DFT results

r²SCAN run on ordered Cs0.25Rb0.25K0.5CdAs (C2/m, monoclinic), +2.4% strain along [001], no Poisson relaxation (remark: without LO-TO splitting) finished: highest phonon wavenumber at q = 0 (without LO–TO splitting) = 190 cm^-1